Computed values

| formula | symmetry | system | method | result |
|---|---|---|---|---|
| Mn$_4$FeGa | Cmmm | no spin | DFT-r2SCAN | D$_{calc}$ 8.74 g cm⁻³; atomization energy per atom 2.92 eV atom⁻¹; total DOS at the Fermi energy 1.983 per eV per atom |
| Zr$_2$Mo$_2$C$_3$ | C2/m | - | DFT-r2SCAN | D$_{calc}$ 7.40 g cm⁻³; decomposition energy (negative if stable) 6 meV/atom; atomization energy per atom 7.12 eV atom⁻¹; total DOS at the Fermi energy 0.43 per eV per atom |